First-principles data

SrPt4P6 (C2/c), p-type carriers
functional: HSE06+SOC
Seebeck coefficient α for a doping density of 1e+18/cm³ at 300 K: 561 μV K⁻¹
Seebeck coefficient α for a doping density of 1e+19/cm³ at 300 K: 364 μV K⁻¹
Seebeck coefficient α for a doping density of 1e+20/cm³ at 300 K: 176 μV K⁻¹
Seebeck coefficient α for a doping density of 1e+21/cm³ at 300 K: 45 μV K⁻¹

CaSn2O4 (Imma), electrons
functional: HSE06+SOC
peak thermoelectric power factor per relaxation time at 300 K for a thermopower magnitude of 100 μV/K or more: 11 ×10¹⁰ W/(m K² s)

La2MoSiO8 (P2_1/c), absolute temperature 300 K
functional: DFT-r2SCAN
intragrain lattice thermal conductivity along a for a grain size of 100 nm: 1.4 W m⁻¹ K⁻¹
phonon thermal conductivity in the b direction inside one 100 nm grain: 1.4 W m⁻¹ K⁻¹
lattice thermal conductivity along the c axis within a single 100 nm grain: 1.7 W m⁻¹ K⁻¹

Tb5Ge3C (P6_3/mcm)
functional: DFT-r2SCAN
rate of change of the top mode's frequency with pressure: 6.0 cm-1/GPa
−∂ln ν/∂ln V for the topmost phonon mode: 0.86
minimum mode Grüneisen parameter for frequencies at or above 50 cm-1: 0.4
B: 81 GPa

TiNbC2 (P4/mmm)
functional: DFT-r2SCAN
λ_e-ph: 0.57
percentage of the electron-phonon coupling constant λ from the three lowest branches: 42 %
superconducting T_c: 4.8 K
superconducting Tc from anisotropic theory: 5.5 K
McMillan T_c: 5.6 K
Allen-Dynes superconducting critical temperature: 5.7 K

AlSiP (P3m1)
functional: DFT-r2SCAN
refractive index for light polarized perpendicular to the c axis: 2.989
refractive index n_c (E ∥ c): 2.992

K3GaO3 (C2/m)
functional: DFT-r2SCAN
formation energy from the elements: -1.78 eV per atom

lanthanum calcium borate (C2), absolute temperature 300 K
functional: DFT-r2SCAN
median free path ℓ of the phonons that carry heat: 44 nm
median v_g (heat carriers): 3.5 km/s
thermal-conductivity-weighted median phonon lifetime: 9.8 ps